Simulation summary

β-Si3N4 [P63/m], B on Si's site next to Ge on Si's site, charge 0, spin 1/2, about Cs symmetry, nucleus: Si with 4 N at 1.73 to 1.76 Å, 3.22 Å from the atom with the most spin, mean of 2 alike by DD-PBE0 on HSE06 geometries → ∫(ρ↑ − ρ↓) dV over the atom's Voronoi cell 0.000 electrons
4H-SiC, Si on the C site next to Si-site vanadium, 4H polytype, charge -1, spin 1, on the quasi-cubic site of C and the quasi-cubic site of Si, about C3v symmetry, nucleus: Si with 4 C at 1.84 to 1.89 Å, 3.18 Å from the atom with the most spin, mean of 6 alike by r2SCAN on HSE06 geometries → ∫(ρ↑ − ρ↓) dV over the atom's Voronoi cell 0.008 electrons
HfSiO4 [I41/amd], Ge on Hf's site, charge +1, spin 1/2, about C1 symmetry, nucleus: O with 1 Si at 1.68 Å, 1 Ge at 1.93 Å and 1 Hf at 2.37 Å, 2.62 Å from the atom with the most spin by r2SCAN on HSE06 geometries → ∫(ρ↑ − ρ↓) dV over the atom's Voronoi cell 0.020 electrons
monoclinic HfO2, Hf-site Bi (Bi_Hf), charge 0, spin 1/2, about C1 symmetry, nucleus: Hf with 7 O at 2.03 to 2.24 Å, 3.93 Å from the atom with the most spin by DFT-HSE06 (remark: this charge is never the stable one) → ∫(ρ↑ − ρ↓) dV over the atom's Voronoi cell 0.006 electrons, atomic p spin population ρp (PAW sphere) 0.001 electrons, d-projected spin magnetization within the atom's PAW sphere 0.006 electrons
Ge, Mn at a substitutional site (Mn_Ge), at the measured lattice, charge -1, spin 2, about Cs symmetry, nucleus: Ge with 3 Ge at 2.43 to 2.45 Å and 1 Mn at 2.50 Å, 2.5 Å from the atom with the most spin by r2SCAN on HSE06 geometries → ∫(ρ↑ − ρ↓) dV over the atom's Voronoi cell -0.151 electrons
rutile SnO2, In–Nb complex (In_Sn–Nb_Sn), charge +1, spin 1/2, about Cs symmetry, nucleus: Nb with 6 O at 1.90 to 2.05 Å, part of the defect, 5.02 Å from the atom with the most spin by DD-PBE0 on HSE06 geometries → ∫(ρ↑ − ρ↓) dV over the atom's Voronoi cell 0.000 electrons
cubic Y2O3, Y-site Co (Co_Y), charge +2, spin 3, on the Y site with 6 O at a mean 2.28 Å, about C1 symmetry, nucleus: Y with 6 O at 2.20 to 2.45 Å, 3.81 Å from the atom with the most spin by PBEsol on HSE06 geometries (remark: a lower, rearranged state exists) → ∫(ρ↑ − ρ↓) dV over the atom's Voronoi cell -0.003 electrons
monoclinic ZrO2, Mg–Ta complex (Mg_Zr–Ta_Zr), charge -2, spin 1/2, about C1 symmetry, nucleus: Zr with 7 O at 2.07 to 2.26 Å, 3.47 Å from the atom with the most spin by DD-PBE0 on HSE06 geometries → ∫(ρ↑ − ρ↓) dV over the atom's Voronoi cell 0.016 electrons
wurtzite ZnO [P63mc], Pd on Zn's site, charge +2, spin 1, about C3v symmetry, nucleus: Pd with 5 O at 1.99 to 2.01 Å, part of the defect and with the most spin by r2SCAN on HSE06 geometries → ∫(ρ↑ − ρ↓) dV over the atom's Voronoi cell 0.880 electrons
hexagonal La2O3 [No. 164], Y–H complex (Y_La–H_i), charge 0, spin 1/2, about Cs symmetry, nucleus: La with 7 O at 2.36 to 2.76 Å, 4.81 Å from the atom with the most spin, mean of 2 alike by r2SCAN on HSE06 geometries (remark: this charge is never the stable one) → ∫(ρ↑ − ρ↓) dV over the atom's Voronoi cell 0.004 electrons
Si, Sn–Te complex (Sn_Si–Te_Si), charge +1, spin 1/2, about C3v symmetry, nucleus: Te with 3 Si at 2.62 to 2.63 Å and 1 Sn at 2.83 Å, part of the defect, 2.62 Å from the atom with the most spin by DFT-HSE06 (remark: probably depends on the cell's size) → ∫(ρ↑ − ρ↓) dV over the atom's Voronoi cell 0.018 electrons, s-projected spin magnetization within the atom's PAW sphere 0.040 electrons, atomic p spin population ρp (PAW sphere) -0.021 electrons, d-projected spin magnetization within the atom's PAW sphere 0.002 electrons
α-Al2O3, Ge–Ge complex (Ge_Al–Ge_Al), charge +1, spin 1/2, about C3 symmetry, nucleus: O with 2 Al at 1.85 to 1.88 Å and 1 Ge at 1.93 Å, 2.25 Å from the atom with the most spin, mean of 3 alike by r2SCAN on HSE06 geometries (remark: this charge is never the stable one) → ∫(ρ↑ − ρ↓) dV over the atom's Voronoi cell 0.071 electrons